DFT results

crystal	system	method	remark	Mg-O bond length (min) [Å]	longest Mg–O bond length [Å]	Mg–C bond length to the adsorbate [Å]
bare MgO(100)	surface Mg atom (bonded to 5 O, and to C of the adsorbate; 0.2 Å above the adsorbate-free surface's top heavy atom) beside intact adsorbed hexafluorobutadiene, coverage 0.71 per nm²	r2SCAN+rVV10	at best metastable, as a reacted form is lower	2.01	2.36	2.45